DFT results

crystal & case & functional & remark & length of the breaking Rh-F bond in the transition state [Å] & magnitude of the TS imaginary frequency with the slab atoms held fixed [1/cm] & net adsorbate charge at the transition state from Bader analysis [e] & ΔZPE‡ (forward) [eV] \\
\hline
Rh–F bond scission in RhF* to give Rh* and F* on N-modified Rh(111) (6.0 N adatoms per nm²) & slab area 1.01 × 10⁻¹⁴ cm² per cell & rev-vdW-DF2 & the layer has a lower arrangement that the search missed & 2.83 & 38 & 0.00 & -0.02 \\